Calculated properties

O vacancy near the amorphous Al2O3/amorphous InGa3Zn2O8 interface, z = 6.5 Å into a-InGa3Zn2O8 (z = 0 at interface 2), bonding neighbors: 1 Ga, 2 In, 1 Zn by TASK (remark: one site in one model; shallow levels aren't counted; a nearby site is lower; a lower state of another sort isn't counted; a lower structure may be missing) -> thermodynamically stable charge state with E_F at the valence band maximum of amorphous InGa3Zn2O8 2 e, q(E_F = E_CBM), a-InGa3Zn2O8 0.00 e
InGaZnO4 (amorphous, low density, 4.75 g/cm³), Zn atom (bonded to 3 O; to 4 O without the defect; 2.56 Å from the defect) at an O vacancy (charge 0; the missing O was bonded to 1 In and 2 Zn; nearest metals In at 2.0 Å, Zn at 2.2 Å, Zn at 2.6 Å, Ga at 3.1 Å and Ga at 3.3 Å) by DFT-r2SCAN (remark: not checked against measurements; a learned potential made the glass; includes a lasting rearrangement of the glass; with the core hole its sign may differ) -> initial-state Zn 1s binding energy relative to the average for zinc in the defect-free film 0.75 eV, Zn 1s BE shift (initial state only, same atom, defective minus pristine) 0.88 eV
SiF2(a) → SiF(a) + F(a) step on the C49-TiSi2(021) slab terminated by Si (bulk cell with a < c < b) by optB88-vdW//rev-vdW-DF2 (remark: the same calculation in rev-vdW-DF2 missed its lab check) -> transition-state energy relative to the adsorbed reactant 0.84 eV, E_TS − E(gas-phase reactant) -1.02 eV
indium zinc oxide (amorphous, 5 In per 1 Zn), In atom (with a share of the trapped electrons; neighbours O at 2.12, 2.16 and 2.23 Å; nearest metal In at 2.84 Å; 2.12 Å from the defect) at an O vacancy (charge 0; the missing O was bonded to 4 In; nearest metals In at 2.1 Å, In at 2.2 Å, In at 2.6 Å, In at 2.7 Å and Zn at 3.3 Å) by HSE06 ΔSCF on r2SCAN geometries (remark: not checked against measurements; a learned potential made the glass; the structure isn't a minimum in HSE06) -> indium 3d core-level binding energy minus its mean value in the film without defects -0.01 eV
NiAl in Pm-3m, under a constant hydrostatic pressure of 8 GPa, in shear on (110) along [001], other stresses relaxed, stress and strain counted from the hydrostatic state by DFT-r2SCAN -> lowest vibrational frequency of a small supercell strained 14% in shear (rigid translations removed, imaginary shown as negative) 2.68 THz, lowest vibrational frequency of a small supercell strained 17.5% in shear (rigid translations removed, imaginary shown as negative) 1.53 THz
Cu2ZrIn in Fm-3m, r2SCAN structure by r2SCAN + spin-orbit coupling + Boltzmann transport with a constant mean free path (remark: not checked against measurements) -> three-axis average of the transverse orbital MR at a field-mean free path product of 100 T nm 0.20 %, three-axis average of the transverse orbital MR at a field-mean free path product of 1000 T nm 11 %, orbital contribution to the longitudinal magnetoresistance at Bλ = 100 T nm, averaged over x, y and z 0.27 %, orbital contribution to the longitudinal magnetoresistance at Bλ = 1000 T nm, averaged over x, y and z 14 %
TiO2 (anatase, 8 f.u.) with Sc on 1 of the Ti sites and Cl on 1 of the O sites, lowest-energy config. found, stress σ = 0 by r2SCAN+rVV10 (remark: this method missed its lab check; these methods wrongly put other TiO2 phases below rutile) -> total energy with respect to the rutile phase 81.8 meV per formula unit
reaction Ru(Me-amd)2(CO)* → Ru(Me-amd)2* + CO* on Ru(10-15), Me-amd: N,N'-dimethylacetamidinate by harmonic transition-state theory on rev-vdW-DF2 (remark: this method missed its lab check on barriers; an earlier saddle may be higher) -> log10 of the forward rate coefficient in s⁻¹ at 200 °C 13.0, log10 of the forward rate coefficient in s⁻¹ at 300 °C 13.1, log10 of the forward rate coefficient in s⁻¹ at 400 °C 13.1, 300 °C reverse rate constant per site at unit coverages, log10(k/s⁻¹) 9.6